Simulation summary

Crystal; Symmetry; Method; Remark; Unit-cell parameter a [Å]; Unit-cell parameter b [Å]; Unit-cell parameter c [Å]; Average of the 2 shortest interatomic distances from the Zn site [Å]
C16H10ZnN4O2; #2; rVV10; doubtful; 4.002; 8.179; 10.35; 1.937